Calculated properties

ZrMn6AlIn3Sn2 in P-6m2 by GGA-PBEsol -> calculated VBM–CBM gap 0.00 eV
Au2Cu2Sn in P4/mbm, neutral vacant Au site (Va_Au), 30-atom cell by r2SCAN meta-GGA -> average nearest-neighbor outward relaxation at the defect site 0.056 Å, maximum host-atom displacement Δr_max 0.240 Å
Ga2AlAsSe3(0 1 0) in Cm, 3.9 Å film by HSE06 hybrid DFT -> calculated VBM–CBM gap 3.45 eV
NaBiHf2O6 in C2/m, Lu at the Hf position (Lu_Hf), 1 in 6 by GGA-PBEsol -> calculated largest energy gap near the Fermi level 2.949 eV, calculated occupied-unoccupied gap 0.051 eV
Hf2RuAl3 in R-3m, neutral Al-on-Ru antisite, 24-atom cell, from the pure elements by DFT-LDA (remark: doubtful: it includes the strain energy of another functional's geometry) -> formation energy E_f 0.48 eV
V5Cr4Zn(1 0 1) in P4/mmm, 8.6 Å film by r2SCAN+rVV10 -> work function Φ 3.90 eV
Hf4AuZn3 in Pmm2, neutral antisite Hf on the Zn sublattice (Hf_Zn) (site 1 of 3), 32-atom cell, from the pure elements by PET-OMAD-S (machine-learned potential) -> formation energy E_f 1.31 eV
Cd4Zr3ScBi4 in I-42m by GGA-PBEsol -> volume per atom 24.4 Å3/atom